Within SevenNet-0 (machine-learned potential), PbCaB4C4 (I422, #97) (remark: doubtful: the cell and its end members may not have kept one structure) is found to have an energy of mixing from CaB2C2 and PbB2C2 in the I4/mcm structure of 15.24 meV/atom.